{"formula": "tetragonal CuAl₂ (110) on tetragonal Ba₂SnO₄ (001)", "xc": "r2SCAN+rVV10", "remark": "this method failed a lab check: work of separation", "work of separation [J/m²]": 1.24}
{"formula": "fcc Au (111) contact on tetragonal AgGaSe₂ (103)", "xc": "r2SCAN+rVV10 with HSE06 band edges", "remark": "this method failed a lab check: a barrier's change between two metals on one substrate", "electron barrier [eV]": 0.52, "hole barrier [eV]": 0.86}
{"formula": "tetragonal Pd₄Se (100) on orthorhombic CsO (011)", "xc": "r2SCAN+rVV10", "shortest distance across [Å]": 2.17, "interface dipole [eV]": 3.30}
{"formula": "orthorhombic TlI (010)/hexagonal BaAgP (0001) interface", "xc": "r2SCAN+rVV10 with HSE06 band edges", "valence offset (film less substrate) [eV]": -2.18}
{"formula": "Os (0001)–1L-InSe interface", "xc": "r2SCAN+rVV10", "remark": "the sheet didn't stay whole", "unrelaxed work of separation [J/m²]": 2.464, "spacing [Å]": 2.295, "work function of the contact [eV]": 5.523, "change of vacuum level on adding the sheet [eV]": -0.249}
{"formula": "tetragonal AgInS₂ (110) on tetragonal CdSiAs₂ (110), fit 3", "xc": "r2SCAN+rVV10", "work of separation [J/m²]": 0.73, "shortest distance across [Å]": 2.13, "interface dipole [eV]": 0.21}
{"formula": "orthorhombic Ir₃Si₄ (100) on orthorhombic TlF (001)", "xc": "r2SCAN+rVV10", "remark": "this method failed a lab check: work of separation", "work of separation [J/m²]": 1.38}
{"formula": "tetragonal AlInAs₂ (100) [zincblende (110)]/monoclinic As₂Te₃ (201) interface", "xc": "r2SCAN+rVV10 with HSE06 band edges", "valence offset (film less substrate) [eV]": -0.37, "conduction offset (film less substrate) [eV]": 0.36}
{"formula": "β′-TaRu (110) on orthorhombic ZrSi (111)", "xc": "r2SCAN+rVV10", "work of separation [J/m²]": 3.92, "shortest distance across [Å]": 2.55, "contact potential [eV]": 0.46}
{"formula": "fcc Cu (111) on rhombohedral LiTaO₃ (112̄0)", "xc": "r2SCAN+rVV10", "shortest distance across [Å]": 1.95, "interface dipole [eV]": 0.79}
{"formula": "O-terminated diamond (001) with a Ta₃B₄ overlayer", "xc": "r2SCAN with HSE06 band edges", "remark": "this method failed its lab check", "electron barrier [eV]": 3.54, "hole barrier [eV]": 1.75}
{"formula": "cubic ZnS (110) on orthorhombic Ca₃SiO (001)", "xc": "r2SCAN+rVV10", "work of separation [J/m²]": 1.44, "shortest distance across [Å]": 2.21, "interface dipole [eV]": 2.28}
{"formula": "trigonal Ag₂F (101̄0) on chalcopyrite CaGeN₂ (101)", "xc": "r2SCAN+rVV10", "shortest distance across [Å]": 1.92, "interface dipole [eV]": 1.84}
{"formula": "I-42d AgInS2(101) on P63/m Si3N4(11-20)", "xc": "r2SCAN+rVV10", "work of separation [J/m²]": 1.70, "shortest distance across [Å]": 1.80, "interface dipole [eV]": -1.47}
{"formula": "tetragonal ZnGeP₂ (100)/tetragonal ZnGeAs₂ (100) interface, fit 3", "xc": "r2SCAN+rVV10", "remark": "not checked against measurements", "valence offset (film less substrate) [eV]": -0.40, "conduction offset (film less substrate) [eV]": 0.40}
{"formula": "BaHf0.75Ti0.25O3/KNbO3 on LaAl0.25Lu0.75O3(001)", "xc": "a dielectric-dependent hybrid + spin-orbit coupling", "hole barrier from the first layer into the second [eV]": -0.571, "calculated first layer's gap [eV]": 4.488, "calculated second layer's gap [eV]": 2.728}
{"formula": "AlGaN₂ (0001) with a PtSn₄ overlayer", "xc": "r2SCAN with HSE06 band edges", "remark": "this method failed its lab check", "electron barrier [eV]": 1.73, "hole barrier [eV]": 2.46}
{"formula": "LaGa2 on 3C-SiC(001)", "xc": "r2SCAN meta-GGA", "interface energy [J/m²]": 1.32}
{"formula": "monoclinic Ni₅Ge₃ (110) on triclinic HfZrO₄ (101) [baddeleyite (-101)]", "xc": "r2SCAN+rVV10", "remark": "this method failed a lab check: work of separation", "work of separation [J/m²]": 1.40}
{"formula": "TiSi₂ (010) (Cmcm) contact on α-SrBr₂ (001)", "xc": "r2SCAN+rVV10 with HSE06 band edges", "remark": "this method failed a lab check: a barrier's change between two metals on one substrate", "electron barrier [eV]": 1.81, "hole barrier [eV]": 3.70}
{"formula": "Ga in place of Si at the interface of SiO2 on Si(110), abrupt model", "case": "1.59×10¹⁴ per cm²", "xc": "HSE06 hybrid DFT", "remark": "an idealized interface; this method failed its lab check", "segregation energy (from the interior of Si) [eV]": -0.07}
{"formula": "Ag3In on diamond(001)", "xc": "r2SCAN meta-GGA", "interface energy [J/m²]": 4.68}
{"formula": "Sr₀.₅Pb₀.₅Sn₀.₇₅Ti₀.₂₅O₃/SrGeO₃ (substrate: SrTiO₃(001))", "xc": "a dielectric-dependent hybrid + spin-orbit coupling", "remark": "this method failed a lab check: barrier for electrons", "electron barrier from the first layer into the second [eV]": -2.292}
{"formula": "cubic RuAl (111) on tetragonal TlInTe₂ (100)", "xc": "r2SCAN+rVV10", "shortest distance across [Å]": 2.56, "interface dipole [eV]": -0.44}
{"formula": "Fm-3m Na2S(110) on Pnma BaBr2(100)", "xc": "r2SCAN+rVV10 with HSE06 band edges", "valence offset (film less substrate) [eV]": 1.51, "conduction offset (film less substrate) [eV]": -0.09}
{"formula": "bcc Mo (110) on monoclinic Ta₂O₅ (110)", "xc": "r2SCAN+rVV10", "remark": "this method failed a lab check: work of separation", "work of separation [J/m²]": 1.63}
{"formula": "Ga₃Ni in contact with a-HfSiO₄", "xc": "r2SCAN meta-GGA", "remark": "a learned potential made the glass", "work function of the parted electrode [eV]": 4.269, "unrelaxed work of separation [J/m²]": 0.378}
{"formula": "AlB2-type YSi₂ (101̄1) on cubic Sr₃SnO (100)", "xc": "r2SCAN+rVV10", "work of separation [J/m²]": 1.34, "shortest distance across [Å]": 3.05, "contact potential [eV]": 1.16}
{"formula": "tetragonal BaNb₇O₉ (001) on wurtz-stannite Cu₂HgSiSe₄ (010)", "xc": "r2SCAN+rVV10", "shortest distance across [Å]": 3.06, "interface dipole [eV]": -3.68}
{"formula": "Ge (001) with a PdCoO₂ overlayer", "xc": "r2SCAN meta-GGA", "interface energy [J/m²]": -1.62}
{"formula": "Sb (0001)/NbB (111) stack", "xc": "r2SCAN+rVV10", "work of separation [J/m²]": 1.46, "contact angle [degrees]": 0, "spacing [Å]": 2.13}
{"formula": "Co₃Mg in contact with a-ZrO₂", "xc": "r2SCAN meta-GGA", "remark": "a learned potential made the glass; this method failed a lab check: effective work function on HfO₂", "effective work function [eV]": 3.580}